Computed values

Formula; Space group; System; Method; Result; experimental value
TiW2Au; P4/nmm; (001) surface, slab: large; RPBE; adsorption energy of H by RPBE 0.16 eV; -
MgZnSe2; P-4m2; (118) surface; r²SCAN; surface energy 0.47 J/m2; -
orthorhombic tungsten dioxide; Pnma; (1 0 0) surface; r²SCAN+U; surface energy 1.70 J/m2; -
PtRuNb2; P4/mmm; -; r²SCAN; bulk modulus 248 GPa; -
PtY2; Pnma; (0 0 1) surface; r²SCAN; work function 2.81 eV; -
SrMgPI; P3m1; Rb on Sr's site; the study of a defect (r²SCAN, along one configuration coordinate); "room-temperature width of the acceptor's emission band 0.38 eV; defect's Huang-Rhys factor 16.5"; -
CuV2O5; P1; -; r²SCAN; net magnetic moment 0.00 μB/atom; -
MgNaP; P4/nmm; -; HSE; volume 21.3 Å³/atom; -
La47MgNi15N; Cm; -; GGA-PBEsol; net magnetic moment 0.00 μB/atom; -
AuCu3O4; P2/m; -; r²SCAN; bulk modulus 160 GPa; -
MgCN2; R-3m; -; HSE; formation energy -0.63 eV/atom; formation enthalpy = -60.3 kcal/mol (298 K)
Mg3Cs4GeI12; R-3m; (01-12) surface, alternative termination; r²SCAN+rVV10; surface energy 0.26 J/m2; -